Ti₃GeO₈ (Cmmm), biaxially strained by +2.4% in the (010) plane by GFN1-xTB (tight binding) (remark: doubtful) => effective mass of electrons 1.71 mₑ
ordered GaP₀.₈As₀.₂ (I4̄) by PBEsol (remark: doubtful) => effective mass of electrons 0.31 mₑ
SnGeSi2O8 (P3), at 4 GPa by optB88-vdW => effective mass of electrons 0.71 mₑ
ordered Hg₀.₅Zn₀.₅S (P6₃mc), under uniaxial strain of +1.5% in the [11̄00] direction by PBE+D3(BJ) => effective mass of electrons 0.09 mₑ
tantala (Pmmn), under uniaxial strain of +3% in the [001] direction by PBEsol => effective mass of electrons 0.54 mₑ
monoclinic hafnia (P2₁/c) by PBE => effective mass of electrons 1.44 mₑ
La4CuAlO8 (C2/m), +2.4% biaxial strain in the (010) plane by PBE+U (remark: doubtful) => effective mass of electrons 1.81 mₑ
sodium peroxide (Immm), biaxially strained by -2.4% in the (010) plane by PBE => effective mass of electrons 0.77 mₑ
HfSnCl₈ (hafnium tin chloride) (P2) by PBE+D3(BJ) (remark: doubtful) => effective mass of electrons 3.11 mₑ
MgGaAlSe₄ (magnesium gallium aluminum selenide) (I4̄), at 4 GPa by PBEsol => effective mass of electrons 0.22 mₑ
Pb₂HfTiO₆ (lead hafnium titanium oxide) (P4mm) by SCAN (remark: doubtful) => effective mass of electrons 1.04 mₑ
BST50 (P4/mmm), at 6 GPa by PBEsol+U => effective mass of electrons 0.59 mₑ